DFT results

Within r2SCAN, TiVAl2 in I4/mmm, tetragonal is found to have a N(E) within ~0.4 eV of E_F of 0.627 states/eV per atom.
Ni substituting for Pd (4-fold site) in Sr2Pd3ZnSi4 in C222 (1 in 9) was studied in BEEF-vdW, where its N(E) within ~0.4 eV of E_F equals 0.422 states/eV per atom.
Within BEEF-vdW, a neutral interstitial C atom in V5Co in Cmmm, orthorhombic (supercell of 36 atoms) is found to have a N(E) within ~0.4 eV of E_F of 1.103 states/eV per atom.
Within r2SCAN+SOC, a Zn dopant on a Zr site in Zr3O in P6_322, hexagonal (1-in-18 replacement) is found to have a N(E) within ~0.4 eV of E_F of 0.623 states/eV per atom.
Within HSE06, HfTi4C2N3 in I4mm, tetragonal is found to have a N(E) within ~0.4 eV of E_F of 0.237 states/eV per atom.
A neutral interstitial B atom in Pt5Pd in P4/mmm, tetragonal (supercell of 24 atoms) was studied in HSE06, where its N(E) within ~0.4 eV of E_F equals 1.088 states/eV per atom.
Within HSE06, N substituting for C in Ti3AuC in Cmcm (1 in 6) is found to have a N(E) within ~0.4 eV of E_F of 0.485 states/eV per atom.
A neutral Al-site vacancy (next to 10 Al and 2 Cu) in CuAl7 in Fm-3m, cubic (supercell of 64 atoms) was studied in HSE06, where its N(E) within ~0.4 eV of E_F equals 0.330 states/eV per atom.